First-principles data

Q: What does HISS give for As incorporated on the S sublattice (next to 1 Mo and 2 W) in a sheet of Mo1 S2 Te2 W1 (1/12 substitution)?
A: The net spin magnetisation per cell is 1 μB.

Task: estimate the r²SCAN result for a neutral Lu vacancy in LuSi2NbO8 (I-4) (60-atom cell).
Answer: net spin magnetisation per cell 3 μB and maximum local spin moment 0.279 μB

Task: estimate the r2SCAN+D3(BJ)-ATM result for Hg substituting for Ga (site 1 of 3) in monoclinic GaTe (C2/m) (16.7% Hg) (remark: doubtful).
Answer: net spin magnetisation per cell 0.167 μB and maximum local spin moment 0.101 μB

Q: What does r²SCAN give for Ca incorporated on the Ni sublattice in hexagonal perovskite BaNiO3 (1/6 substitution)?
A: The net spin magnetisation per cell is 2 μB and the maximum local spin moment is 0.181 μB.

Task: estimate the r²SCAN result for Bi substituting for V in Ta2VO6 (P42/mnm) (1 in 4) (remark: not the ground state; doubtful: the moment doesn't fit the electron count, so bands are partly filled on this k-mesh).
Answer: net spin magnetisation per cell 8.852 μB and maximum local spin moment 2.263 μB

Task: estimate the r2SCAN+D3(BJ)-ATM result for Sb incorporated on the S sublattice (site 1 of 3) in Ag1 Cu2 P1 S4 (Pmn21) (1/16 substitution).
Answer: net spin magnetisation per cell 1 μB and maximum local spin moment 0.175 μB

Task: estimate the vdW-DF-cx result for Sn incorporated on the S sublattice in Pt1 S1 (P42/mmc) (1/16 substitution) (remark: doubtful: the moment doesn't fit the electron count, so bands are partly filled on this k-mesh).
Answer: net spin magnetisation per cell 1.049 μB and maximum local spin moment 0.143 μB

Q: What does DFT-LDA give for a neutral missing Sb atom in Al3 As2 Sb1 (P63mc) (48-atom supercell) (remark: doubtful: the moment doesn't fit the electron count, so bands are partly filled on this k-mesh)?
A: The net spin magnetisation per cell is 0.579 μB and the maximum local spin moment is 0.151 μB.

Task: estimate the N12 result for Ge substituting for In in InAlSe3 (Cc) (1 in 6) (remark: doubtful).
Answer: net spin magnetisation per cell 0.430 μB and maximum local spin moment 0.068 μB

Q: What does GGA-PBEsol give for As incorporated on the Se sublattice (site 1 of 5) in a sheet of Ga8 Se5 Te3 (doped with 6.67% arsenic)?
A: The net spin magnetisation per cell is 1 μB and the maximum local spin moment is 0.197 μB.

Task: estimate the GGA-PBEsol result for Sb incorporated on the Te sublattice in H1 Na3 Te1 (P63/mmc) (1/6 substitution).
Answer: net spin magnetisation per cell 1 μB and maximum local spin moment 0.236 μB

Q: What does r2SCAN+D3(BJ) give for F incorporated on the O sublattice (site 2 of 2) in Mg5 O6 V1 (C2/m) (1/18 substitution)?
A: The net spin magnetisation per cell is 10 μB and the maximum local spin moment is 2.620 μB.

Q: What does GGA-PBEsol give for a neutral F interstitial in Rb2CrF5 (P4/mmm) (32-atom cell) (remark: doubtful)?
A: The net spin magnetisation per cell is 0.000 μB and the maximum local spin moment is 2.246 μB.

Q: What does optB86b-vdW give for Mo incorporated on the Fe sublattice in L12 FePd3 (1/8 substitution) (remark: doubtful)?
A: The net spin magnetisation per cell is 30.7 μB.

Task: estimate the DFT-LDA result for Si substituting for O in AgNCO (Cmcm) (8.33% Si).
Answer: net spin magnetisation per cell 1.942 μB and maximum local spin moment 0.531 μB

Task: estimate the DFT-LDA result for Ni incorporated on the Al sublattice in calcite-type AlBO3 (1/8 substitution).
Answer: net spin magnetisation per cell 1 μB and maximum local spin moment 0.773 μB

Q: What does HISS give for Te incorporated on the S sublattice (site 2 of 4) in Nb1 S8 Sn2 V1 (P2/m) (1/16 substitution)?
A: The net spin magnetisation per cell is 4 μB and the maximum local spin moment is 1.833 μB.

Q: What does r²SCAN give for Ge incorporated on the Bi sublattice in Bi1 Mg2 O6 P1 (Cmcm) (1/4 substitution)?
A: The net spin magnetisation per cell is 1 μB and the maximum local spin moment is 0.196 μB.

Task: estimate the HSE result for Fe25 Ir2 (Immm) (near configuration) (remark: doubtful).
Answer: net spin magnetisation per cell 74.03 μB

Task: estimate the GGA-PBEsol result for As incorporated on the Se sublattice (site 3 of 3) in Mg3 S5 Se3 Zn5 (P3m1) (1/12 substitution) (remark: doubtful: the moment doesn't fit the electron count, so bands are partly filled on this k-mesh).
Answer: net spin magnetisation per cell 0.556 μB and maximum local spin moment 0.140 μB

Task: estimate the GGA-PBEsol result for Co incorporated on the Cu sublattice in chalcopyrite CuBS2 (1/8 substitution).
Answer: net spin magnetisation per cell 2 μB and maximum local spin moment 1.483 μB

Task: estimate the r²SCAN result for Cd substituting for Hf in tetragonal SrHfO3 (I4/mcm) (1 in 6) (remark: doubtful: two programs disagree under PBEsol).
Answer: net spin magnetisation per cell 2.001 μB and maximum local spin moment 0.309 μB

Task: estimate the r²SCAN result for F incorporated on the O sublattice (site 3 of 3) in I1 Na1 O6 Pb2 (P21/c) (1/24 substitution).
Answer: net spin magnetisation per cell 1 μB and maximum local spin moment 0.187 μB

Task: estimate the r²SCAN result for Li incorporated on the Si sublattice in thortveitite-type Sc2Si2O7 (1/6 substitution).
Answer: net spin magnetisation per cell 3 μB and maximum local spin moment 0.625 μB